1. acid hydrolysis of the Ga–As bond in the GaAs cluster model Ga(OH)2(H2O)-AsH2 by aqueous H3O⁺, no further explicit waters, etchant at 1 mol/L, hydrolysis: LC-ωPBE-D3(BJ)/SMD//B3LYP-D4 (remark: this method missed its lab check; the metal has fewer neighbors than in many solids, so may react far more easily than its film; the metal may hold too few waters; with so few waters the separated reactants lie too high, so the etchant seems too reactive; ωB97M-V's barriers on metals are below measured ones) largest free energy barrier at 25 °C measured from the reactants or any preceding minimum 62.6 kJ mol⁻¹, log₁₀(k_TST/s⁻¹) per bond (25 °C, [etchant] = 1 M) 1.8